a-InGaZnO$_4$ (cooling rate 270 K/ps), O atom (bonded to 1 In, 1 Ga and 1 Zn; 2.71 Å from the defect) at an O vacancy holding one H (charge +1; as H on metal; the missing O was bonded to 2 In and 1 Ga; nearest metals Ga at 1.9 Å, In at 2.1 Å, In at 2.5 Å, Ga at 3.5 Å and In at 3.5 Å) by r2SCAN (remark: not checked against measurements; a learned potential made the glass; without the cell's charged background, about 0.2 eV higher per unit of positive charge; with the core hole its sign may differ) → O 1s binding energy shift in the initial-state approximation, relative to the O mean in the pristine film -0.07 eV, initial-state contribution to the O 1s binding energy shift, referenced to the same atom with no defect present 0.19 eV
amorphous In-Zn oxide (In:Zn = 1:1), O atom (bonded to 2 In and 1 Zn; 3.42 Å from the defect) at interstitial H (charge +1; as a hydroxyl; nearest metals Zn at 2.5 Å, Zn at 2.6 Å, Zn at 2.6 Å, Zn at 2.7 Å and Zn at 2.7 Å) by r2SCAN (remark: not checked against measurements; a learned potential made the glass; the structure isn't a minimum in HSE06; includes a lasting rearrangement of the glass; without the cell's charged background, about 0.2 eV higher per unit of positive charge; with the core hole its sign may differ) → O 1s binding energy shift in the initial-state approximation, relative to the O mean in the pristine film -0.36 eV, initial-state contribution to the O 1s binding energy shift, referenced to the same atom with no defect present 0.04 eV
amorphous In-Ga oxide (In:Ga = 2:1), O atom (bonded to 3 In and 1 Ga; 3.76 Å from the defect) at an O vacancy (charge 0; the missing O was bonded to 4 In; nearest metals In at 1.9 Å, In at 2.1 Å, In at 2.2 Å, In at 2.6 Å and In at 3.6 Å) by r2SCAN (remark: not checked against measurements; a learned potential made the glass; it may ionize in a larger cell; with the core hole its sign may differ) → O 1s binding energy shift in the initial-state approximation, relative to the O mean in the pristine film -0.03 eV, initial-state contribution to the O 1s binding energy shift, referenced to the same atom with no defect present -0.10 eV
a-In–Ga–Zn–O with cation ratio In:Ga:Zn = 4:2:3, O atom (bonded to 1 In, 1 Ga and 2 Zn; 2.94 Å from the defect) at an O vacancy holding one H (charge +1; as H on metal; the missing O was bonded to 1 In, 1 Ga and 1 Zn; nearest metals Ga at 1.8 Å, In at 2.1 Å, Zn at 2.4 Å, In at 3.2 Å and Zn at 3.3 Å) by r2SCAN (remark: not checked against measurements; a learned potential made the glass; without the cell's charged background, about 0.2 eV higher per unit of positive charge; with the core hole its sign may differ) → O 1s binding energy shift in the initial-state approximation, relative to the O mean in the pristine film 0.55 eV, initial-state contribution to the O 1s binding energy shift, referenced to the same atom with no defect present 0.08 eV
a-In–Ga–Zn–O with cation ratio In:Ga:Zn = 10:1:1, O atom (bonded to 3 In; 3.69 Å from the defect) at an O vacancy (charge 0; the missing O was bonded to 3 In; nearest metals In at 1.4 Å, In at 2.1 Å, In at 2.2 Å, In at 3.2 Å and In at 3.6 Å) by r2SCAN (remark: not checked against measurements; a learned potential made the glass; with the core hole its sign may differ) → O 1s binding energy shift in the initial-state approximation, relative to the O mean in the pristine film 0.05 eV, initial-state contribution to the O 1s binding energy shift, referenced to the same atom with no defect present 0.04 eV
a-In–Ga–Zn–O with cation ratio In:Ga:Zn = 1:3:6, O atom (bonded to 1 In, 1 Ga and 1 Zn; 2.72 Å from the defect) at interstitial H (charge -1; as H on metal; nearest metals Ga at 1.7 Å, Zn at 1.8 Å, Ga at 2.2 Å, Ga at 2.6 Å and In at 3.5 Å) by r2SCAN (remark: not checked against measurements; a learned potential made the glass; usually not the lowest form at this charge; without the cell's charged background, about 0.2 eV higher per unit of positive charge; with the core hole its sign may differ) → O 1s binding energy shift in the initial-state approximation, relative to the O mean in the pristine film -0.31 eV, initial-state contribution to the O 1s binding energy shift, referenced to the same atom with no defect present -0.07 eV
a-In–Ga–Zn–O with cation ratio In:Ga:Zn = 2:1:1, O atom (bonded to 2 In and 1 Ga; to 2 In and 2 Ga without the defect; 3.26 Å from the defect) at an O vacancy (charge 0; the missing O was bonded to 1 In, 1 Ga and 1 Zn; nearest metals Zn at 1.5 Å, Ga at 1.7 Å, In at 2.1 Å, Ga at 2.9 Å and Zn at 3.5 Å) by r2SCAN (remark: not checked against measurements; a learned potential made the glass; with the core hole its sign may differ) → O 1s binding energy shift in the initial-state approximation, relative to the O mean in the pristine film -0.25 eV, initial-state contribution to the O 1s binding energy shift, referenced to the same atom with no defect present -0.14 eV
a-In–Ga–Zn–O with cation ratio In:Ga:Zn = 5:1:3, O atom (of a hydroxyl; neighbours Ga at 1.84 Å (which has 4 O), Zn at 2.14 Å (5 O), In at 2.28 Å (4 O); H at 1.026 Å; 1.03 Å from the defect) at interstitial H (charge -1; as a hydroxyl; nearest metals Ga at 2.4 Å, Ga at 2.6 Å, Zn at 2.6 Å, In at 2.7 Å and In at 2.8 Å) by r2SCAN (remark: not checked against measurements; a learned potential made the glass; it may ionize in a larger cell; metals trap two of the electrons, and in HSE06 such forms are almost never as stable as charge +1; includes a lasting rearrangement of the glass; without the cell's charged background, about 0.2 eV higher per unit of positive charge; with the core hole its sign may differ) → O 1s binding energy shift in the initial-state approximation, relative to the O mean in the pristine film 1.23 eV, initial-state contribution to the O 1s binding energy shift, referenced to the same atom with no defect present 1.43 eV
a-In–Ga–Zn–O with cation ratio In:Ga:Zn = 2:2:1, O atom (bonded to 1 In and 2 Ga; to 2 In and 2 Ga without the defect; 2.91 Å from the defect) at interstitial H (charge +1; as a hydroxyl; nearest metals Ga at 2.5 Å, Ga at 2.5 Å, In at 2.6 Å, Ga at 2.7 Å and In at 3.1 Å) by r2SCAN (remark: not checked against measurements; a learned potential made the glass; without the cell's charged background, about 0.2 eV higher per unit of positive charge; with the core hole its sign may differ) → O 1s binding energy shift in the initial-state approximation, relative to the O mean in the pristine film -0.37 eV, initial-state contribution to the O 1s binding energy shift, referenced to the same atom with no defect present -0.50 eV
a-In–Ga–Zn–O with cation ratio In:Ga:Zn = 1:1:2, O atom (bonded to 2 In, 1 Ga and 1 Zn; 3.27 Å from the defect) at an O vacancy holding one H (charge +1; as H on metal; the missing O was bonded to 2 In and 2 Zn; nearest metals In at 1.9 Å, Zn at 2.5 Å, In at 2.6 Å, Zn at 3.0 Å and Zn at 3.4 Å) by r2SCAN (remark: not checked against measurements; a learned potential made the glass; without the cell's charged background, about 0.2 eV higher per unit of positive charge; with the core hole its sign may differ) → O 1s binding energy shift in the initial-state approximation, relative to the O mean in the pristine film 0.26 eV, initial-state contribution to the O 1s binding energy shift, referenced to the same atom with no defect present 0.07 eV